BaAgCuSb2 (100) in P4/nmm, 9.4 Å thick film
functional: HISS
remark: doubtful: it includes the strain energy of another functional's geometry
E_surf: 0.68 J/m^2

SrZn2Al5 (100) in Immm, 10.4 Å thick film
functional: PET-OMAD-S (machine-learned potential)
E_surf: 0.73 J/m^2